HfTi$_{2}$Pt$_{4}$Sb$_{4}$ (Aem2, no. 39) by AM05 -> calculated bandgap 0.7 eV
HfTi3Sn2 (P-3m1), P-3m1 order with 43% unlike pairs by PET-MAD-S 1.6 (machine-learned potential) -> K$_{0}$ 118 GPa